Task: estimate the LAK ΔSCF on r2SCAN geometries result for an In atom (with a share of the trapped electrons; neighbours O at 2.10, 2.13, 2.17 and 2.28 Å; nearest metal In at 2.83 Å; 4.34 Å from the defect) at interstitial H (charge -1; as a hydroxyl; nearest metals In at 2.4 Å, In at 2.7 Å, In at 2.7 Å, In at 2.7 Å and In at 2.8 Å) in amorphous InZnO_x (In/Zn = 5/1) (remark: not checked against measurements; a learned potential made the glass; it may ionize in a larger cell; metals trap two of the electrons, and in HSE06 such forms are almost never as stable as charge +1; without the cell's charged background, about 0.2 eV higher per unit of positive charge).
Answer: core-level In 3d binding-energy shift (relative to its element's mean in the defect-free film) -0.77 eV

Task: estimate the rev-vdW-DF2//r2SCAN+rVV10 result for the reaction O-H* + MoOCl4 → O-MoOCl3* + HCl on amorphous TiO2 with 4.1 OH per nm² (1.46 nm² cell) (remark: r2SCAN+rVV10 missed its lab check on barriers; a lower path may exist; one patch of a glass that a learned potential made).
Answer: activation barrier (from the adsorbed state) 0.53 eV and transition-state energy (relative to the separated reactants) -0.45 eV

Q: What does LAK on r2SCAN geometries give for an O atom (bonded to 2 Ga and 1 Zn; to 3 Ga without the defect; 2.82 Å from the defect) at an O vacancy holding one H (charge +1; as H on metal; the missing O was bonded to 2 Ga and 1 Zn; nearest metals Ga at 1.9 Å, Ga at 2.0 Å, Ga at 3.2 Å, Ga at 3.3 Å and Zn at 3.5 Å) in amorphous GaZnO_x (Ga/Zn = 5/1) (remark: such values missed their lab check; a learned potential made the glass)?
A: The quadrupole coupling C_Q of ¹⁷O is 5.10 MHz.

Q: What does RPBE ΔSCF on r2SCAN+rVV10 geometries give for a C atom (bonded to O and W; one of 3 alike) of intact adsorbed W(CO)6 on pristine Mo(110) (0.89 nm⁻² coverage) (remark: its lab check passed, but had no case like this; partly dissociated, with a bond stretched by over 18%)?
A: The core-level C 1s binding energy (from the Fermi level, calibrated to one measured line) is 285.85 eV.

Q: What does transition-state theory on r2SCAN-D4//PBE0-D3(BJ) with Lindemann falloff give for the gas-phase reaction CH2F2 → CHF + HF (remark: the same calculation in ωB97M-V missed its lab check on main-group rates; the saddle lies below the separated products)?
A: The log10 of the rate constant in s⁻¹ (300 °C, in 100 Pa of N2) is -17.7.

Q: What does rev-vdW-DF2//r2SCAN+rVV10 give for the reaction [C4H10O3P]H* + Hf(NMe2)4 → [C4H10O3P]Hf(NMe2)3* + HNMe2 (Hf(NMe2)4 = tetrakis(dimethylamido)hafnium) at a full inhibitor layer of butylphosphonic acid (bound by BuPO3H2 → PC4H10O3* + ½ H2; 5.7 per nm²), less one molecule per cell, on bare Ru(0001) surface (lateral cell area: 1.57 nm²) (remark: not checked against measurements; a chelated product may be lower; a product has no bond to the surface, and might desorb; the reference layer relaxed to a lower form; the separated products may be too high)?
A: The reaction energy (from the separated reactants to the separated products) is -0.12 eV.

Task: estimate the r²SCAN result for self-trapped holes (a peroxide at charge +2) in amorphous In-Zn oxide (In:Zn = 2:1) (on atoms within a few Å of an O site at the top of the valence band, originally bonded to Zn at 1.90 Å, Zn at 2.06 Å, In at 2.19 Å, In at 2.34 Å, Fermi level at the conduction band minimum, against the perfect film) (remark: a learned potential made the glass; not checked against measurements, and a related check on crystals missed; a single hole may be bound too weakly; one site in one model; the holes would rather be in the valence band).
Answer: formation energy (charge +1) 0.98 eV

Q: What does r²SCAN give for an O atom (bonded to 1 In and 2 Ga; 2.85 Å from the defect) at an O vacancy (charge 0; the missing O was bonded to 1 In and 2 Ga; nearest metals Ga at 1.4 Å, Ga at 1.5 Å, In at 2.3 Å, In at 3.3 Å and In at 3.7 Å) in a-InGaZnO$_4$ (cooling rate 270 K/ps) (remark: not checked against measurements; a learned potential made the glass; includes a lasting rearrangement of the glass; with the core hole its sign may differ)?
A: The initial-state O 1s binding-energy shift (relative to its element's mean in the defect-free film) is 0.14 eV and the initial-state O 1s binding-energy shift (relative to the same atom without the defect) is -0.01 eV.

Q: What does GGA-PBEsol give for Y/Nb co-substituted HfO$_2$ (monoclinic, P21/c) with cation fractions of 3.12% and 3.12%, respectively (fully relaxed, single Hf$_{30}$YNbO$_{64}$ SQS)?
A: The mean static permittivity (at fixed strain) is 18.7, the lowest principal static permittivity (at fixed strain) is 15.2, the middle principal static permittivity (at fixed strain) is 19.4 and the highest principal static permittivity (at fixed strain) is 21.5.

Task: estimate the HISS result for an O vacancy near the interface of Al2O3 on Al0.25Ga0.75N(0001) (0.8 Å into the amorphous Al2O3 from interface 1, the Ga face, (0001), of Al0.25Ga0.75N against Al2O3) (remark: one site in one model; a nearby site is lower; a lower state of another sort isn't counted; a lower structure may be missing; the same calculation in HSE06 missed its lab check).
Answer: transition level above valence band of Al0.25Ga0.75N (+2/0) 2.88 eV

Q: What does r²SCAN give for a Zn atom (neighbours O at 1.84, 1.85 and 1.94 Å; nearest metal Zn at 2.74 Å; 2.49 Å from the defect) at an O vacancy (charge +1; the missing O was bonded to 1 Ga and 2 Zn; nearest metals Zn at 1.7 Å, Ga at 1.9 Å, Zn at 2.5 Å, Zn at 3.4 Å and Zn at 3.4 Å) in amorphous GaZnO_x (Ga/Zn = 1/2) (remark: not checked against measurements; a learned potential made the glass; the isotropic part lacks core polarization; this form is never the stable one in HSE06)?
A: The isotropic ⁶⁷Zn hyperfine coupling is -5.5 MHz, the principal ⁶⁷Zn hyperfine value (smallest in size) is -4.1 MHz, the principal ⁶⁷Zn hyperfine value (middle in size) is -5.9 MHz and the principal ⁶⁷Zn hyperfine value (largest in size) is -6.5 MHz.

Q: What does r2SCAN+rVV10 give for single Au atom on freestanding 1T-HfSe$_2$ monolayer with two Se vacancies at nearest sites on opposite faces (adsorbed state, 46-atom supercell of the sheet) (remark: the spin state depends on the k-mesh)?
A: The highest filled level relative to the vacuum (on the atom's side) is -4.86 eV and the lowest empty level relative to the vacuum (on the atom's side) is -4.76 eV.

Q: What does harmonic transition-state theory on rev-vdW-DF2 give for the reaction CCHCHCHC* → CCHCHCC* + H* on Al/Sc-terminated Al3Sc(111) (remark: this method missed its lab check on barriers; a much lower path may exist)?
A: The log10 of the forward rate constant in s⁻¹ (200 °C) is 1.9, the log10 of the forward rate constant in s⁻¹ (300 °C) is 3.8, the log10 of the forward rate constant in s⁻¹ (400 °C) is 5.2 and the log10 of the backward rate constant in s⁻¹ (300 °C, per site at unit coverages) is 5.9.

Task: estimate the DD-r2SCAN result for an iridium dopant on a zirconium site ($\mathrm{Ir_{Zr}}$) in baddeleyite (ZrO$_2$) (ground-state configuration in each charge state) (remark: the spin is unsure; the supercell may bias an open shell's anisotropy; not checked against measurements).
Answer: lowest principal value of the elastic dipole (positive if it expands the crystal) (charge +1, Fermi level at the valence band top) -11.8 eV, middle principal value of the elastic dipole (positive if it expands the crystal) (charge +1, Fermi level at the valence band top) -2.0 eV and highest principal value of the elastic dipole (positive if it expands the crystal) (charge +1, Fermi level at the valence band top) 5.4 eV

Q: What does GGA-PBEsol give for hexagonal TaN (#187) (WC-type phase, compressed in the [10$\bar{1}$0] direction under uniaxial stress conditions)?
A: The true compressive stress (at 12% compressive strain) is 83.5 GPa, the true compressive stress (at 14% compressive strain) is 96.3 GPa, the true compressive stress (at 16% compressive strain) is 102.9 GPa, the true compressive stress (at 16.6% compressive strain) is 103.3 GPa, the true compressive stress (at 17% compressive strain) is 103.0 GPa and the true compressive stress (at 17.5% compressive strain) is 102.3 GPa.

Q: What does r2SCAN + a Boltzmann size-effect model give for B19 IrMo (#51) (single-crystalline, (101) top surface, I ∥ [010], specularity parameter p = 0 at all surfaces) (remark: not checked against measurements; its bulk resistivity comes from a calculation that missed its lab check; the phonons aren't converged)?
A: The square-wire resistivity at 295 K (5 nm wide) is 21.5 μΩ cm, the square-wire resistivity at 295 K (10 nm wide) is 16.9 μΩ cm and the square-wire resistivity at 295 K (20 nm wide) is 14.2 μΩ cm.